DFT results

With SevenNet-0 (machine-learned potential), we obtain for CrIr in Pmma an average volume per atom of 13.3 Å^3/atom.

With r2SCAN, we obtain for BaSrIr2 in Pmc21 an average volume per atom of 29.3 Å^3/atom.